[MS2] Sc15SnO24 (C2): largest local spin magnetic moment μ_spin = 0.372 Bohr magnetons
[r2SCAN] tetragonal Cr3B2 (No. 127), (101) facet, 6.3 Å slab (remark: doubtful): WF = 4.16 eV
[r2SCAN+rVV10] tetragonal MgPt2Al (No. 139), (100) facet, 6.1 Å slab: WF = 4.47 eV
[r2SCAN] TiVZn4 (P4/mmm): E_form = -0.12 eV per atom